DFT results

Crystal	Symmetry	Case	Functional	Result	observed
BaP$_{8}$	#12	-	r²SCAN	magnetization M 0.00 μB per atom	-
FrHg$_{2}$	#74	-	r²SCAN	computed band gap 0.00 eV	-
KCu$_{8}$Se$_{8}$	#164	-	r2SCAN+rVV10	magnetization M 0.00 μB per atom	-
Hg$_{2}$GeSe$_{2}$S$_{2}$	#4	-	DD-r2SCANH with spin-orbit coupling	computed band gap 1.66 eV	-
Sr2GeSe4	Ama2	temperature: 300	Boltzmann equation in PET-MAD, on a structure that the potential relaxed and DFT didn't	average κ$_{L}$ at room temperature (MLIP, BTE) 0.39 W m-1 K-1; lattice thermal conductivity (LTC) along the highest-LTC direction, MLFF-based BTE, 300 K 0.41 W m-1 K-1; lattice contribution to the thermal conductivity at room temperature, minimized over direction (Boltzmann equation, ML interatomic potential) 0.37 W m-1 K-1; highest-to-lowest directional ratio of lattice thermal conductivity κ$_{l}$ at room temperature obtained by solving the BTE with a machine learning potential (MLP) 1.09; average isotopically pure lattice thermal conductivity at room temperature (BTE, machine-learning potential) 0.40 W m-1 K-1; mode-averaged relative phonon linewidth ⟨Γ/ω⟩ (MLFF + BTE, 300 K) 6.4 %	-
TlHCO$_{2}$	#15	-	r2SCAN, of the electrons alone, at long wavelengths	index of refraction 1.761; optical anisotropy Δn 0.196	-
Tl$_{3}$BaInI$_{6}$	#161	-	r2SCAN+rVV10	magnetization M 0.00 μB per atom	-
LiCaCd	#44	-	r²SCAN	mean atomic volume 25.8 Å^3/atom	-
K$_{2}$HfS$_{2}$F$_{2}$	#12	-	r2SCAN+rVV10	crystal density 4.08 g cm⁻³; E$_{compound}$ − E$_{competing}$ phases -51 meV atom⁻¹; atomisation energy per atom 5.00 eV/atom	-
Sn$_{5}$AsSe$_{4}$	#87	-	r²SCAN	mean atomic volume 26.4 Å^3/atom	-
TbRe$_{2}$SiC	#63	-	r²SCAN	formation enthalpy -0.55 eV/atom	-
TiS$_{2}$	#166	-	vdW-DF3-opt2	formation enthalpy -1.37 eV/atom	TiS2 (hexagonal, P-3m1): formation enthalpy = -407.1 kJ/mol (298 K)